Simulation summary

When Li3Sr2MoO6 in C2/m, monoclinic is calculated with r2SCAN+U, the mean local plus induced spin moment per Mo atom is 1 μB.
When Cs2NiMnBr6 in R-3m, rhombohedral is calculated with r2SCAN+U+rVV10, the mean local plus induced spin moment per Mn atom is 5 μB.
When Sr2CoWO6 in C2/m, monoclinic is calculated with r2SCAN+U, the mean local plus induced spin moment per Co atom is 3 μB.
We ran r2SCAN+U on Li4FeSi2O7 in Cc, monoclinic and found that its mean local plus induced spin moment per Fe atom is 4 μB.